Calculated properties

formula  space group  case  functional  remark  electron work function [eV]
trigonal HfTi2Te6  P-31m  freestanding sheet, 1 layer  SCAN+rVV10  doubtful  4.90
monoclinic YSc5P6  C2/m  (010) surface plane, 16.9 Å film  DFT-HSE06  -  4.40
tetragonal SrPdAl3  I4mm  (100) surface plane, 8.7 Å film  mBEEF  -  3.84
tetragonal CoPd2  I4/mmm  (001) surface plane, 22.2 Å film  SOGGA  -  4.87
rhombohedral Au4Zn  R-3m  (0001) surface plane, 11.4 Å film  DFT-HSE06  -  5.14
orthorhombic Mg3IrCu  Cmcm  (100) surface plane, 8.9 Å film  DFT-HSE06  -  3.68
hexagonal VCu2  P6/mmm  (10-11) surface plane, 10.0 Å film  DFT-PBEsol  -  4.66
orthorhombic Pd4Ag  Immm  (001) surface plane, 13.8 Å film  DFT-r2SCAN  -  4.95
orthorhombic HfCoGe  Pnma  (100) surface plane, 6.4 Å film  DFT-PBEsol  -  4.64
VSe2  -  point defect As_Se in a sheet, 1 in 24  DFT-PBEsol  -  5.54
monoclinic Nb4Au  C2/m  (100) surface plane, 13.4 Å film  DFT (LDA)  -  3.86
tetragonal PdAu4Ag4  I4/mmm  (110) surface plane, 12.2 Å film  r2SCAN+SOC  -  4.60